Formula, Space group, System, observed, Theory, Result
KLiRh2Pb5, I4/mcm, face: (0 0 1), -, "r2SCAN, with faces that a learned potential relaxed and DFT didn't", energy of formation of a 5 nm nanocrystal based on surface slabs optimised with an ML potential instead of DFT -0.081 eV/atom
ZnVO3F, Pca21, -, -, HSE06, calculated Eg^dir 3.68 eV
manganese iron chromium oxide (MnFeCrO4), No. 74, -, -, r2SCAN+U, mass per unit volume 4.91 g/cm3; decomposition energy ΔEd (compound minus competing phases) 2 meV per atom
tellurium trioxide, No. 62, -, "TeO3 (amorphous, α): density 5.075 g/cm³ (289 K)", r2SCAN+rVV10, mass per unit volume 6.30 g/cm3; decomposition energy ΔEd (compound minus competing phases) 21 meV per atom; atomization energy per atom 3.75 eV/atom
CdGeI4, No. 164, -, -, r2SCAN+rVV10, rigidity modulus 10 GPa; E-modulus 25 GPa
Y3SiO5N, No. 36, -, -, HSE06, calculated Eg^dir 4.84 eV; calculated fundamental gap including spin–orbit effects 4.81 eV
B2AsP, Pca21, -, -, r²SCAN, V/N 13 A^3/atom
intermetallic Sr2Pt2Al, No. 14, -, -, r²SCAN, mass per unit volume 8.23 g/cm3; decomposition energy ΔEd (compound minus competing phases) 8 meV per atom; atomization energy per atom 4.67 eV/atom; density of states at the Fermi level 0.42 per eV per atom